Calculated properties

the reaction Ir(EtCp)(cod)(g) + 81/2 N2O(g) → Ir(s) + 15 CO2(g) + 81/2 N2(g) + 21/2 H2O(g), cod: 1,5-cyclooctadiene by RPBE//rev-vdW-DF2 (remark: this method missed its lab check, putting depositions too far uphill) -> E_elec(products) − E_elec(reactants) -99.00 eV, reaction Gibbs energy at 200 °C with all gaseous species at partial pressures of 1 bar -118.71 eV, reaction Gibbs energy at 300 °C with all gaseous species at partial pressures of 1 bar -122.42 eV, reaction Gibbs energy at 400 °C with all gaseous species at partial pressures of 1 bar -126.21 eV
a-Al2O3 (7.2 OH/nm²), WF6 adsorbed, 1.11 nm² surface unit cell by HSE06-D3(BJ)//r²SCAN+rVV10 (remark: not checked against measurements; includes a surface proton's move; one patch of a glass that a learned potential made; the slab has a lower form) -> molecular adsorption energy (negative if bound) -1.86 eV
aqueous [Ge(C3H2O4)(OH)3(H2O)]⁻, octahedral, singlet, ligand bound by 2 carboxyl O; ligand, in any protonation state: malonate by B3LYP-D4/C-PCM with 12 explicit outer waters -> average Ge–O(carboxyl) bond length 1.945 angstrom, mean Ge–OH bond distance 1.851 angstrom, average Ge–OH₂ bond length 2.067 angstrom, number of H-bonds donated by the solute to the outer waters 5, n_HB accepted from outer-shell waters 7
a-Al3O3N, one He atom, at one cell's bottleneck, in a ring of 5 Al, 1 N and 4 O atoms, centred 0.96 Å from the nearest atom of the undisturbed glass, closest contact He to Al 2.10 Å, at the transition state by r²SCAN+rVV10 (remark: a learned potential made the glass; bonds of the glass change) -> highest harmonic frequency of the guest (host atoms fixed) 620 1/cm, harmonic vibrational frequency of the guest's 2nd highest mode with the glass atoms frozen 370 1/cm
Al_Si at the CoSi2(111) (Si-terminated)/TaN(0001) (WC-type, Ta-terminated) coincidence interface, interfacial solute density of one atom per 0.86 nm², 7:12 surface cells in coincidence at 10.9°, TaN side strained by -2.2% and -2.2% by r2SCAN (remark: not checked against measurements; an idealized interface, with no sites tried inside the TaN) -> lowest segregation energy, referenced to a substitutional site in bulk CoSi2 (negative values favour segregation) -0.37 eV
reaction Al(CH3)2Cl* → Al(CH3)2* + Cl* on Al-terminated θ-CuAl2(001) precovered with 2.2 acac per nm², 1.83 nm² cell, acac: acetylacetonate by harmonic transition-state theory on r²SCAN+rVV10//rev-vdW-DF2 (remark: the same calculation in rev-vdW-DF2 missed its lab check on clean surfaces' barriers; the surface itself rearranges; the layer has a lower arrangement that the search missed; the saddle has no imaginary mode on a rigid slab; may be too fast, as any rise to the separated fragments isn't counted) -> log10 k_f(200 °C) in s⁻¹ 3.9, log10 k_f(300 °C) in s⁻¹ 5.4, log10 k_f(400 °C) in s⁻¹ 6.4
amorphous InGaZnO4, O atom (bonded to 2 In and 1 Ga; 3.61 Å from the defect) at an O vacancy (charge 0; the missing O was bonded to 3 In; nearest metals In at 1.7 Å, In at 1.8 Å, In at 2.1 Å, Zn at 3.1 Å and In at 3.2 Å) by HSE06 on r²SCAN geometries (remark: such values missed their lab check; a learned potential made the glass) -> C_Q (e²qQ/h) of ¹⁷O 2.85 MHz
beta-Si3N4 (P63/m), Zn on Si's site, charge -2, no free-carrier scattering, 1e20 defects/cm³, averaged over directions by PBEsol (partly with r²SCAN force constants) + T-matrix and Boltzmann transport (remark: the same calculation in r2SCAN missed its lab check on dopants that give free carriers; the defect's scattering is probably a little low; may not be converged in the phonon mesh; this method makes the pure crystal's conductivity far too high) -> defect contribution to the thermal resistivity at 300 K 9.4 m K/kW
amorphous In-Ga-O with In:Ga = 1:5, O atom (bonded to 1 In and 2 Ga at 1.87 to 2.11 Å), defect-free, melt-quenched sample 2 by HSE06 on r²SCAN geometries (remark: such values missed their lab check; a learned potential made the glass) -> C_Q (e²qQ/h) of ¹⁷O 5.92 MHz
regular network Zr-O bond near the interface of a-SiO2 with an a-ZrO2 overlayer, 2.1 Å into the amorphous ZrO2 from interface 1, total charge 0, reaction: Zr-O + H2 → Zr-H + H-O by RPBE (remark: one path at one site in one model; not checked against measurements) -> E_a (forward) 2.26 eV, reverse energy barrier 0.33 eV, E_FS − E_IS 1.93 eV
gas-phase reaction InMe2(CH2Ph) → InMe2 + CH2Ph by a collision-limit estimate on ωB97M-V//PBE0-D3(BJ) (remark: not checked against measurements) -> log10(k∞,max/s⁻¹) at 200 °C -5.0, log10(k∞,max/s⁻¹) at 300 °C -0.7, log10(k∞,max/s⁻¹) at 400 °C 2.4
conversion of Si(NH2)2(OSiH3)(NHSiH3) and H2O to SiH3(NH2) and Si(OH)(NH2)2(OSiH3) in an aqueous medium, 1 M undissociated species in pure water, implicit solvent only by PBE0-D3(BJ)/SMD//B3LYP-D4 (remark: checked against only a few measurements) -> G(products) − G(reactants) at 25 °C -33.4 kJ mol⁻¹